Computed values

PBE+D3(BJ) run on SnSSe (space group P-3m1, No. 164), +1.5% biaxial strain in the (0001) plane, other dimensions held finished: average electron effective mass = 0.33 mₑ